First-principles data

| compound | space group | theory | magnetic moment [μB/atom] |
|---|---|---|---|
| Hg3SiS2F6 | P-3m1 | HSE06+D3 | 0.00 |